At the BEEF-vdW level, Cs6KNaS4 (space group I-42m) (remark: doubtful: the cell and its end members may not have kept one structure) shows a ΔH_mix relative to Cs3KS2 (P-4m2) and Cs3NaS2 (P-4m2) of -1.704 meV per atom.